First-principles data

1. Ta2Rh3 (Fdd2), (010) surface, 9.8 Å film: r2SCAN+SOC electronic DOS in a window of about ±0.2 eV centered on the Fermi energy 0.888 states/eV per atom
2. Y2PTe (Cmcm, No. 63): r2SCAN meta-GGA mean atomic volume 26 Å3/atom
3. ScAl5N6(10-10) slab (P31m, No. 157), slab thickness = 9.6 Å: r2SCAN meta-GGA EA 2.7 eV
4. ZrInSeS (R3m), (11-20) surface, 5.4 Å film: HSE06 hybrid DFT (remark: doubtful: it includes the strain energy of another functional's geometry) surface energy γ 0.5 J/m2
5. pyrite-type stannic oxide, Pd(Sn) center, substituted fraction x = 1/8: HSE06 hybrid DFT calculated largest energy gap near the Fermi level 3.146 eV, calculated E_gap (HOMO-LUMO) 3.146 eV [experimental value: undoped SnO2 (P42/mnm): band gap = 3.5 eV (approximate)]
6. CuGePSe(11-20) slab (R3m, No. 160), slab thickness = 5.8 Å: HSE06 hybrid DFT calculated electronic band gap 0.0 eV
7. Co2PdPtNi8 (C2/m): r2SCAN meta-GGA mean atomic volume 11 Å3/atom
8. TiPdCuIn (F-43m, No. 216): GGA-PBEsol formation enthalpy -0.4 eV per atom
9. LaSeF (lanthanum fluoride selenide) (P6_3/mmc, No. 194), (11-20) face, slab thickness = 6.3 Å: HSE06 hybrid DFT EA 2.3 eV
10. TaRuAu(100) slab (I4mm, No. 107), slab thickness = 13.2 Å: r2SCAN meta-GGA workfunction 4.0 eV
11. Co3Cu(11-20) slab (R-3m, No. 166), slab thickness = 3.7 Å: r2SCAN meta-GGA (remark: doubtful) DOS spin polarization near EF -65.19 %
12. WMo7 (R-3m): BEEF-vdW electronic DOS in a window of about ±0.4 eV centered on the Fermi energy 0.675 states/eV per atom
13. Ga4TeSeS2 (Pm): HSE06+D3 mean atomic volume 25 Å3/atom
14. beta-platinum(IV) oxide(110) slab (Pnnm, No. 58), slab thickness = 9.5 Å: SevenNet-l3i5 (machine-learned potential) surface energy γ 1.0 J/m2
15. Y2GeMoO8 (I-4, No. 82): r2SCAN meta-GGA lattice constant a 5.094 Å, c 11.04 Å
16. Ba2H3I (P-3m1, No. 164): r2SCAN meta-GGA calculated largest energy gap near the Fermi level 2.741 eV, calculated E_gap (HOMO-LUMO) 2.741 eV